DFT (r2SCAN) run on Th at the Ir/β-Si3N4 coincidence phase boundary, (111) plane of Ir against (0001) plane of β-Si3N4, one solute atom per 1.60 nm², with Si3N4 strained 3.2% and 3.2% to fit a 25:3 surface-cell match at 30° rotation (remark: not checked against measurements; an idealized interface, with no sites tried inside the Si3N4; includes a transfer of charge that parted faces wouldn't have) finished: E_seg^FS, solute from a bulk substitutional site in Ir to the Si3N4 fracture surface (negative = binding) = -3.71 eV
DFT (r2SCAN) run on Mn solute at the Σ5(310)[001] STGB in fcc Ir, A = 0.94 nm² per solute (remark: not checked against measurements) finished: segregation energy to the free surface, referenced to a substitutional solute in bulk Ir, without solute migration to another surface site after cleavage (negative favours segregation) = -0.23 eV